First-principles data

Pd2NiTe2 [Ibam], (110) face, 10.9 Å film by r2SCAN meta-GGA => γ_surf 0.77 J/m^2
Sc3GeTe2 [C2/c], (010) face, 12.0 Å film by r2SCAN meta-GGA => γ_surf 1.38 J/m^2
Ag2Al [Cm], (010) face, 4.4 Å film by DFT (PBEsol) => γ_surf 1.26 J/m^2
Ni2ZrGe2 [I4/mmm], (100) surface, 5.7 Å film by BEEF-vdW (remark: doubtful: it includes the strain energy of another functional's geometry) => γ_surf 1.80 J/m^2
BaYPt2P2 [P-3m1], (11-20) face, 6.2 Å film by r2SCAN meta-GGA => γ_surf 1.17 J/m^2
CaMnRhP2 [I-4m2], (100) surface, 3.9 Å film by PET-OMat-S (machine-learned potential) => γ_surf 1.31 J/m^2
KH2N [P21212], (010) face, 10.5 Å film by r2SCAN meta-GGA => γ_surf 0.12 J/m^2
YIr2GaSi [P4/nmm], (100) face, 10.2 Å film by HSE12s (remark: doubtful: it includes the strain energy of another functional's geometry) => γ_surf 1.83 J/m^2